First-principles data

## Cr₄GaAlC₂ (P6̄m2, #187)
r²SCAN results
E_f: -0.11 eV per atom

## Ti₂CN (Imma, #74)
r²SCAN results
E_f: -1.50 eV per atom

## Sc₂ZnN (Cmcm, #63)
r²SCAN results
E_f: -1.24 eV per atom

## ilmenite-type MgSnO₃ (R3̄, #148)
HSE06+D3 results
E_f: -2.25 eV per atom

## K3EuV2O8 (P21/m)
r²SCAN results
E_f: -2.68 eV per atom

## InGeTe₂ (R3̄m, #166)
r2SCAN+rVV10 results
E_f: -0.19 eV per atom

## Ba₂Ag₂Te₃ (C2/m, #12)
r2SCAN+rVV10 results
E_f: -1.23 eV per atom

## glaserite-type K₃ScV₂O₈
r²SCAN results
E_f: -2.79 eV per atom

## Cu₂Al₂TeS₃ (C2, #5)
HSE results
E_f: -0.83 eV per atom

## NiIrSi (F-43m)
r²SCAN results
E_f: -0.58 eV per atom

## O1-NiO2 (P-3m1)
r2SCAN+U+rVV10 results
E_f: -0.67 eV per atom

## ZrTe₃ (P2₁/m, #11)
r2SCAN+rVV10 results
E_f: -0.83 eV per atom

## NaBeSb (P6₃/mmc, #194)
HSE results
E_f: -0.27 eV per atom

## Li₃Ta₁₂O₃₁ (Pm, #6)
r²SCAN results
E_f: -2.98 eV per atom

## Nb₃Cr₃N (Fd3̄m, #227)
GGA-PBEsol results
E_f: -0.46 eV per atom

## Ru₆Ga₅Ge (Cmmm, #65)
r²SCAN results
E_f: -0.32 eV per atom

## TiTa2Nb2 (R-3m)
r²SCAN results
E_f: 0.03 eV per atom

## ScAg₂In₄ (P4/mmm, #123)
r²SCAN results
E_f: -0.24 eV per atom

## Ba₂YMn₃O₇ (Pmmm, #47)
r²SCAN results
E_f: -2.69 eV per atom

## Lu₆Zn₂₃ (Fm3̄m, #225)
r²SCAN results
E_f: -0.32 eV per atom

## Cd₁₇Tl₂ (R3̄m, #166)
r²SCAN results
E_f: 0.04 eV per atom

## PbAl₄O₈ (C2/m, #12)
HSE results
E_f: -2.54 eV per atom

## CdSc₂S₄ (Fd3̄m, #227)
HSE results
E_f: -1.78 eV per atom

## KBePO₄ (Pna2₁, #33)
r²SCAN results
E_f: -2.70 eV per atom